Computed values

the reaction cyclo[CH2CH2CH2CHCH2CH2CHCH]* → cod* + H* on Al/Ir-terminated IrAl(110) (cod: 1,5-cyclooctadiene) was studied in optB88-vdW//rev-vdW-DF2 (remark: not checked against measurements), where its energy change of the surface reaction, each species adsorbed on its own equals -0.47 eV.
Within r2SCAN+rVV10, the etch step (*Si)2(*SiH)GeH + F2(g) → (*Si)(*SiH)GeHF + *SiF (F2 breaking the Ge-Si back bond; Ge in place of the reacting Si atom) on silicon (100)-(2×1) with a single hydrogen on each dimer atom (A = 1.18 nm² per surface cell) (remark: not checked against measurements) is found to have a ΔE from the separated reactants to the product of -6.07 eV.
Within one-shot HSE06 on r2SCAN+rVV10 orbitals and geometries, a free-standing (001) film of 6 cation layers cut from polar orthorhombic (Pca21) ZrO2 (polar axis c, 1×2 cell, with 1 × (F⁻ added on the positive face and O replaced by F on the negative face) per 53 Å² cell) (remark: not checked against measurements; includes the effect of the field from its faces' net charge) is found to have a surface excess energy per unit area, averaged over the top and bottom surfaces and referenced to the crystal and free HF and H$_{2}$O at 0 K of 1.224 J m⁻² and an energy above the monoclinic bulk (space group P21/c), with HF and H$_{2}$O referenced to the free molecules at 0 K of 402.3 meV per cation.
Within r2SCAN+rVV10 + harmonic transition-state theory on rescaled r2SCAN geometries and vibrations, B migration by the interstitial mechanism in Cu in Fm-3m (remark: the same calculation in r2SCAN missed its lab check on diffusivities; most of the impurity would be trapped at vacancies, so a measured diffusivity would be lower) is found to have a log10 of the diffusion coefficient in m²/s at 100 °C of -18.8, a log10 of the diffusion coefficient in m²/s at 400 °C of -13.0, a log10 of the diffusion coefficient in m²/s at 800 °C of -10.2, a diffusion activation energy Q (from the slope of the Arrhenius plot at 400 °C) of 0.98 eV and a log10 D$_{0}$ (D$_{0}$ in m²/s, T = 400 °C) of -5.6.
OsH⁺ formation from gas-phase OsH$_{2}$ (e⁻ + OsH$_{2}$ → OsH⁺ + H + 2e⁻) was studied in ωB97M-V//ωB97X-D3(BJ) (remark: not checked against measurements), where its thermochemical reaction threshold ΔE(0 K) equals 11.06 eV.
the ligand redistribution MoCl$_{4}$(g) + SiH$_{2}$I$_{2}$(g) → MoCl$_{3}$I(g) + SiH$_{2}$ClI(g) was studied in ωB97M-V//ωB97X-D3(BJ) (remark: not checked against measurements), where its ΔH‡(298 K) relative to separated reactants on the triplet surface equals 62.8 kJ/mol.
Within r2SCAN+rVV10 with PBEsol's Born charges and ε∞, the perovskite phase of CaZrO$_{3}$ ((001)-oriented film under -1% biaxial strain, space group P21/m, pseudocubic axes with a ≤ b, single domain, 0 K, constant strain) (remark: not checked against measurements) is found to have a large-signal ε$_{r}$ (E ⊥ film plane, ±1 MV/cm) of 31.4, an induced out-of-plane polarisation at a field of 1 MV/cm of 2.69 μC/cm² and a stored energy density U (E = 1 MV/cm, out of plane) of 1.34 J/cm³.
Within HSE06, an O vacancy (charge +1; the missing O was bonded to 2 In and 1 Ga; nearest metals In at 2.0 Å, Ga at 2.0 Å, In at 2.1 Å, Ga at 3.3 Å and Zn at 3.5 Å) in InGaZnO$_{4}$ quenched into the amorphous state at 3 K ps⁻¹ (remark: not checked against measurements; a learned potential made the glass; it may ionize in a larger cell) is found to have an energy above the average of the two neighbouring charge states (positive values indicate a form that is never stable) of 1.01 eV.